formula	symmetry	case	method	remark	result
C₁₀H₈I₂N₂Ni	C2/c	-	r2SCAN+rVV10	-	formation enthalpy -0.10 eV/atom
Cs2NaYbCl6	Fm-3m	-	DFT-HSE06	4f levels left out	theoretical smallest direct gap 6.793 eV
ZnPb₃Te₄	P4̄3m	-	DFT-HSE06	-	strong-absorption onset (α = 10 μm⁻¹) 2.055 eV; power reflection coefficient at 589 nm 34.63 %; refractive index n (λ = 589 nm) 3.773; extinction coefficient k at 589 nm 0.553; refractive index n (λ = 193 nm) 1.006; extinction coefficient k at 193 nm 1.927
ZnAg₂La₄Mg	R3̄m	under uniaxial strain of +0.5% in the [0001] direction	DFT-HSE06	-	theoretical band gap 0.00 eV
MoW₂Si₂	P4/mbm	-	r2SCAN+SOC	-	cell volume per atom 14.3 Å^3/atom
Nb₂TaTi₃GeSi₂	Cm	-	DFT-PBEsol	-	D(E) averaged from about 0.4 eV below to about 0.4 eV above E_F 0.777 states/eV per atom; total-energy difference E − E(ordered Amm2) -0.120 meV per atom
Pb₄MgS₂Se₃	R3m	-	PET-OMat-S (machine-learned potential)	-	cell volume per atom 34.6 Å^3/atom
MgGeF6	P-31c	-	DFT-r2SCAN	-	CBM effective mass 0.63 m0